First-principles data

According to DFT (PBEsol), antiperovskite Sc3InN in Pm-3m, no. 221 (-3% uniaxial strain along [111], other dimensions held) has a minimum optical phonon frequency ω_min at the Γ point (imaginary modes negative) of 156.0 cm⁻¹.

Experiment gives unstrained Sc2Si2O7 (thortveitite, C2/m) a refractive index of 1.809 (single crystal, at 589 nm, greatest principal value). At the r2SCAN meta-GGA level, thortveitite (Sc2Si2O7) in C2/m, no. 12 (+1.5% biaxial strain in the (100) plane) shows a minimum optical phonon frequency ω_min at the Γ point (imaginary modes negative) of 140.9 cm⁻¹, a direction-averaged optical dielectric constant of 3.331 and an isotropically averaged refractive index n(λ → ∞) of 1.825.

At the HSE06+D3(BJ) level, HfSn2S6 in P-31m, no. 162 (on the lattice of HfTi2S6) shows a minimum optical phonon frequency ω_min at the Γ point (imaginary modes negative) of 34.37 cm⁻¹.

At the r2SCAN meta-GGA level, Al2CO in R-3m, no. 166 (+0.75% biaxial strain in the (10-10) plane) shows a minimum optical phonon frequency ω_min at the Γ point (imaginary modes negative) of 153.6 cm⁻¹, an average κL at 300 K of 13.15 W/m·K, a lattice thermal conductivity perpendicular to the c axis at 300 K of 13.91 W/m·K, a κph ∥ c at 300 K of 11.62 W/m·K and an average lattice thermal conductivity of the isotopically pure crystal at 300 K of 13.16 W/m·K.

According to DFT (PBEsol), VSb2 in I4/mcm, no. 140 (on the lattice of FeSb2) has a minimum optical phonon frequency ω_min at the Γ point (imaginary modes negative) of 111.4 cm⁻¹.

At the HSE06 hybrid DFT level, SrPd2P4 in I4/mmm shows a minimum optical phonon frequency ω_min at the Γ point (imaginary modes negative) of 67.92 cm⁻¹.

At the r2SCAN+D3(BJ) level, Pt5S3Se5Te2 in P3m1 (-3% biaxial strain in the (0001) plane, other dimensions held) shows a minimum optical phonon frequency ω_min at the Γ point (imaginary modes negative) of 15.44 cm⁻¹.

According to r2SCAN meta-GGA, AgCd2AlSe4 in I-4, no. 82 (at 2 GPa) has a minimum optical phonon frequency ω_min at the Γ point (imaginary modes negative) of 32.18 cm⁻¹.

At the HSE12s level, TiCu3 in Fm-3m shows a minimum optical phonon frequency ω_min at the Γ point (imaginary modes negative) of 145.2 cm⁻¹.

According to PET-OMAD-S (machine-learned potential), Cd2SnPbPSb3 in P1, no. 1 has a minimum optical phonon frequency ω_min at the Γ point (imaginary modes negative) of 33.33 cm⁻¹.

At the HSE06 hybrid DFT level, Zn4S3Te in R3m, no. 160 (-1.5% uniaxial strain along [0001]) shows a minimum optical phonon frequency ω_min at the Γ point (imaginary modes negative) of 42.14 cm⁻¹.

According to HSE06 hybrid DFT, AgIn2BiI6 in R3, no. 146 has a minimum optical phonon frequency ω_min at the Γ point (imaginary modes negative) of 21.18 cm⁻¹.

At the r2SCAN meta-GGA level, Cu2RhAl3 in Cmmm, no. 65 shows a minimum optical phonon frequency ω_min at the Γ point (imaginary modes negative) of 76.98 cm⁻¹.

At the MACE-MPA-0 (machine-learned potential) level, CaLi2As2 in P-3m1, no. 164 shows a minimum optical phonon frequency ω_min at the Γ point (imaginary modes negative) of 92.35 cm⁻¹.

According to r2SCAN meta-GGA, SrTiIrGa in F-43m has a minimum optical phonon frequency ω_min at the Γ point (imaginary modes negative) of 116.2 cm⁻¹.

At the MACE-MPA-0 (machine-learned potential) level, TiMoP2 in P-3m1, no. 164 shows a minimum optical phonon frequency ω_min at the Γ point (imaginary modes negative) of 192.7 cm⁻¹.

At the HSE06 hybrid DFT level, VSi in Pnma, no. 62 (on the lattice of TiSi) shows a minimum optical phonon frequency ω_min at the Γ point (imaginary modes negative) of 160.5 cm⁻¹.

According to r2SCAN meta-GGA, Mg2InNbO6 in R3 (on the lattice of Mg2LaNbO6) has a minimum optical phonon frequency ω_min at the Γ point (imaginary modes negative) of 149.0 cm⁻¹.

At the rev-vdW-DF2 level, AsSeCl in P21/m shows a minimum optical phonon frequency ω_min at the Γ point (imaginary modes negative) of 66.32 cm⁻¹.

According to DFT (PBEsol), BaSrGa in F-43m has a minimum optical phonon frequency ω_min at the Γ point (imaginary modes negative) of 92.15 cm⁻¹, an electron-phonon coupling strength λ of 0.375 and an average distance an electron travels between collisions at 300 K of 3.552 nm.

At the PET-MAD-S 1.6 (machine-learned potential) level, V2Pt in Fmmm, no. 69 shows a minimum optical phonon frequency ω_min at the Γ point (imaginary modes negative) of 136.0 cm⁻¹.

According to r2SCAN meta-GGA, MgB2GeN4 in I-42m, no. 121 (+2.4% uniaxial strain along [100]) has a minimum optical phonon frequency ω_min at the Γ point (imaginary modes negative) of 320.3 cm⁻¹, a direction-averaged optical dielectric constant of 5.028 and an isotropically averaged refractive index n(λ → ∞) of 2.242.

According to r2SCAN meta-GGA, Ga2AlB2P5 in Cm has a minimum optical phonon frequency ω_min at the Γ point (imaginary modes negative) of 97.47 cm⁻¹.

According to r2SCAN meta-GGA, YGa3N4 in Pmm2, no. 25 has a minimum optical phonon frequency ω_min at the Γ point (imaginary modes negative) of 113.3 cm⁻¹.

According to DFT (PBEsol), BaWSe4 in I41/amd, no. 141 (-1% biaxial strain in the (001) plane) has a minimum optical phonon frequency ω_min at the Γ point (imaginary modes negative) of -29.19 cm⁻¹.

At the GAM level, NaInH4 in Cmcm (remark: doubtful: it relaxed to a cell whose proportions differ from the given one's by over 8%) shows a minimum optical phonon frequency ω_min at the Γ point (imaginary modes negative) of 26.33 cm⁻¹, a direction-averaged optical dielectric constant of 2.708 and an isotropically averaged refractive index n(λ → ∞) of 1.645.

According to r2SCAN meta-GGA, MgBi2HfO6 in R3 has a minimum optical phonon frequency ω_min at the Γ point (imaginary modes negative) of 72.30 cm⁻¹, a direction-averaged optical dielectric constant of 5.167, an isotropically averaged refractive index n(λ → ∞) of 2.273 and an optical birefringence (extraordinary minus ordinary) of -0.057.

According to r2SCAN meta-GGA, ZnAl2O4 spinel (-0.75% uniaxial strain along [110]) has a minimum optical phonon frequency ω_min at the Γ point (imaginary modes negative) of 192.8 cm⁻¹.

At the DFT (PBEsol) level, TiRu2 in Fd-3m, no. 227 (on the lattice of TiCo2) shows a minimum optical phonon frequency ω_min at the Γ point (imaginary modes negative) of -135.4 cm⁻¹.

According to HISS, Pb2CaMoO6 in C2/m, no. 12 (on the lattice of Ba2CaMoO6) has a minimum optical phonon frequency ω_min at the Γ point (imaginary modes negative) of -79.45 cm⁻¹.

At the r2SCAN meta-GGA level, GaAl2N3 in Cmc21, no. 36 shows a minimum optical phonon frequency ω_min at the Γ point (imaginary modes negative) of 183.2 cm⁻¹, an average κL at 300 K of 112.4 W/m·K and an average lattice thermal conductivity of the isotopically pure crystal at 300 K of 116.7 W/m·K.

According to MACE-MPA-0 (machine-learned potential), Sr3Ti2PbO9 in P-3m1 has a minimum optical phonon frequency ω_min at the Γ point (imaginary modes negative) of -108.5 cm⁻¹.